hafnium germanate (Cmmm)
functional: DFT (r2SCAN)
hole mass (harmonic mean over directions): 1.657 m_e

anti-litharge copper(I) iodide, freestanding sheet, 5 monolayers
functional: r²SCAN+D3(BJ)
hole mass (harmonic mean over directions): 0.534 m_e

Na2AgAl3O6 (C2/m)
functional: r²SCAN+D4
hole mass (harmonic mean over directions): 1.083 m_e
highest zone-centre vibration of the computed cell: 646.4 cm⁻¹

BiSbSeTe2 (R3m), freestanding sheet, 3 monolayers
functional: PBE+D3(BJ)
remark: doubtful: the gap is so narrow that the bands may be inverted
hole mass (harmonic mean over directions): 0.199 m_e

W3MoS7Te (Cm)
functional: PBE+D3(BJ)
hole mass (harmonic mean over directions): 0.764 m_e

ordered InSe0.5S0.5 (P3m1), freestanding sheet, 1L
functional: GLLB-SC
hole mass (harmonic mean over directions): 4.440 m_e

Ti2GeO6 (C222)
functional: revPBE
remark: doubtful
hole mass (harmonic mean over directions): 2.375 m_e

In2GaAlSeS5 (P1)
functional: DFT (r2SCAN)
hole mass (harmonic mean over directions): 0.686 m_e
energy of mixing from In2GaAlSe6 and In2GaAlS6 in the R3 structure: 6.881 meV/atom

ordered In0.5Ga0.5S (R3m), freestanding sheet, 2 monolayers
functional: PBE+D3(BJ)
hole mass (harmonic mean over directions): 3.587 m_e

MgCdIn4O8 (F-43m)
functional: DFT (PBE)
remark: doubtful
hole mass (harmonic mean over directions): 6.595 m_e

CsRbSnF6 (P3m1)
functional: DFT (PBE)
remark: doubtful
hole mass (harmonic mean over directions): 8.281 m_e

BaSr2Sn3O9 (P-3m1)
functional: DFT (LDA)
remark: doubtful
hole mass (harmonic mean over directions): 0.955 m_e

ordered GaSe0.5S0.5 (P63mc)
functional: DFT (LDA)
hole mass (harmonic mean over directions): 0.325 m_e

SiCO4 (C2221)
functional: PBE+D3
hole mass (harmonic mean over directions): 1.905 m_e
shear modulus (Hill average): 60.81 GPa
Young's modulus (Hill average): 139.2 GPa
highest zone-centre vibration of the computed cell: 1179 cm⁻¹
energy of mixing from SiO2 and CO2 in the P41212 structure: 6.215 meV/atom
Poisson's ratio (Hill average): 0.145

ordered Cs0.75K0.25F (Pm-3m)
functional: DFT (r2SCAN)
remark: doubtful
hole mass (harmonic mean over directions): 1.802 m_e

LaY3Ta2Nb2O16 (C2)
functional: DFT (r2SCAN)
hole mass (harmonic mean over directions): 1.916 m_e
energy of mixing from La2TaNbO8 and Y2TaNbO8 in the C2 structure: 9.087 meV/atom